Simulation summary

- TaN (No. 187), free-standing (11-20) slab, 0.44 nm thick,, at 300 K, for charge transport in the [0001] direction in a slab of 3 atomic planes: DFT (r2SCAN) (remark: not checked against measurements; magnetic here, unlike the bulk, perhaps spuriously) ballistic conductance per unit width 4.67 G₀/nm, Sharvin conductance per unit area 0.822 ×10¹⁵ S/m², area-normalized ballistic conductance relative to bulk 34.8, conductivity relative to bulk at the same constant relaxation time 51.2, majority-spin fraction of the ballistic conductance 51 %
- an adlayer of SiH on Ru(10-11), 0.93 nm² cell: RPBE//rev-vdW-DF2 adsorbate formation energy averaged over the layer, 15.1 nm⁻², with chemical potentials set by SiH4(g) and H2(g) -1.04 eV
- alpha-Al2O3, defect pair of carbon incorporated on the oxygen sublattice and silicon incorporated on the aluminum sublattice, charge -1, C1 symmetry, local vibrational mode: the 2nd highest of 2: HSE06 at r2SCAN's lattice (remark: its lab check passed, but had no case like this) ν_harm 958 cm-1
- *Ni(C2H5)Cl → *Ni(C2H4)Cl + *H on the Al/Ni-terminated NiAl(110) facet: optB88-vdW//rev-vdW-DF2 (remark: this method puts whole depositions too far uphill) energy change of the surface reaction, each species adsorbed on its own -0.12 eV
- dimerized Si(100)-(2×1) slab bearing one OH per dimer along one side of the row and one H per dimer along the other, inhibitor layer of aniline (bound by aniline → C6H6N* + H*, opening a bond of the surface), 1.18 nm² of surface per supercell: r2SCAN+rVV10 (remark: this method missed its lab check on layers' densities and losses; this layer may not form) incremental reaction energy per molecule from 0 to 0.8 molecules per nm² -0.87 eV, incremental reaction energy per molecule from 0.8 to 1.7 molecules per nm² -1.00 eV, incremental reaction energy per molecule from 1.7 to 2.5 molecules per nm² -0.62 eV, incremental reaction energy per molecule from 2.5 to 3.4 molecules per nm² 0.41 eV
- reaction cyclo[CH(SiH3)CHCHCHCH]* → (Cp)* + SiH3* on Si/Ti-terminated C54-TiSi2(131) (axes a < b < c): r2SCAN+rVV10//rev-vdW-DF2 (remark: the same calculation in rev-vdW-DF2 missed its lab check) forward activation barrier from the adsorbed reactant 0.64 eV, E_TS relative to the gas-phase reactant -1.84 eV
- an O vacancy near the interface of amorphous HfO2 on amorphous InGa3Zn2O8, 2.5 Å into the amorphous InGa3Zn2O8 from interface 1, total charge 0, reaction: the O vacancy + H2 → 2 H on its cations: hybrid DFT (HSE06) (remark: one path at one site in one model; not checked against measurements) initial-state energy relative to the isolated neutral site and gas-phase H2 0.48 eV, transition-state energy relative to the isolated neutral site and gas-phase H2 1.89 eV, FS energy referenced to the separated reactants, neutral site and gas-phase H2 0.49 eV
- a-SiO2 in the dried state (surface concentration of free OH: 1.4/nm²) with Si sites that are strained and exposed, Si3H8 adsorbed, 1.45 nm² supercell, gas pressure 10 Pa: transition-state theory on ωB97M-V//r2SCAN+rVV10 (remark: not checked against measurements; one patch of a glass that a learned potential made; the slab has a lower form) log10 of the equilibrium site occupancy (fraction of sites) by the intact molecule at 250 °C, neglecting reactions -7.5
- gas-phase Ni(CO)2(PF3) fragmentation yielding Ni(CO)2 and PF3: B2GP-PLYP-D3(BJ)//ωB97X-D3(BJ) (remark: not checked against measurements) bond cleavage energy at 0 K 1.54 eV
- fcc Rh Σ29(423)/[11-2] symmetric tilt boundary: DFT (PBEsol) (remark: not checked against measurements) separation energy 4.09 J/m2
- amorphous Si3N4 with 4.3 NH2 and 4.3 NH per nm², reaction [C2H2N3]* + MoO2Cl2 → Cl* + [C2H2N3]MoO2Cl at a full inhibitor layer of 1,2,4-triazole (bound by triazole + NH2* → C2H2N3* + NH3; 3.4 per nm²), less one molecule per cell,, 1.16 nm² cell, gas at 10 Pa: transition-state theory on optB88-vdW//r2SCAN+rVV10 (remark: not checked against measurements; its edge-sharing tetrahedra may be unusually reactive; one patch of a glass that a learned potential made; the slab has a lower form; with estimated vibrations) lg(k/s⁻¹) for the reaction starting from the adsorbed state, 400 °C -7.4
- Si(110)/SiO2/HfO2 system, Si dangling bond (backed by three Si, a centre of the Pb family) near the interface, 0.9 Å into the Si from interface 4, the lower (110) face of Si against SiO2, Fermi level at the VBM of Si, against H2 molecules: hybrid DFT (HSE06) (remark: one site in one model; not checked against measurements) formation energy in charge state +1, referenced to the H-passivated site 0.90 eV, formation energy in charge state 0, referenced to the H-passivated site 1.09 eV, formation energy in charge state -1, referenced to the H-passivated site 2.12 eV
- free-standing (001) slab of polar orthorhombic (Pca21) Hf0.5Zr0.5O2 with 12 cation layers, spontaneous polarization along c, Hf and Zr on alternating atomic planes, 1 × 2 lateral cell, positive face gains and negative face loses 1 O²⁻ per 53 Å²: one-shot HSE06 on r2SCAN+rVV10 orbitals and geometries (remark: this method missed its lab check; the k-mesh can miss a band edge) ionization energy from the bulk VBM at the positive polar surface 8.33 eV, depth of the bulk valence band maximum below the vacuum level of the negative polar face 8.50 eV
- Bi diffusion along the Σ9 (221)[1-10] symmetric tilt grain boundary in fcc Cu: RPBE (remark: the same calculation in r2SCAN missed its lab check; may depend on the cell's width) diffusion activation energy along [11-4], including any defect formation 1.52 eV, minimum activation energy over directions, referenced to bulk diffusion -0.32 eV, minimum Q_gb plus segregation energy, relative to lattice diffusion -1.30 eV
- hydroxylated bixbyite In2O3(111) with 3.4 bridging OH/nm², reaction O-H* + Sn(NMe2)4 → O-Sn(NMe2)3* + HNMe2 (first ligand exchange), slab model with a 1.78 nm² lateral cell: HSE06-D3(BJ)//r2SCAN+rVV10 (remark: r2SCAN+rVV10 missed its lab check on barriers; a barrierless path may exist) energy barrier measured from the adsorbed state 0.21 eV, apparent barrier referenced to separated reactants -1.74 eV, reverse activation energy from the adsorbed products 0.68 eV, max(E_j − E_i) over all states i and later states j of the reaction path, including the desorbed state 0.32 eV
- conversion of adsorbed CH3C(CH)O and adsorbed oxygen into adsorbed CH3C(C)O and adsorbed OH on Mo(110): rev-vdW-DF2 (remark: not checked against measurements) energy change of the surface reaction, each species adsorbed on its own 0.79 eV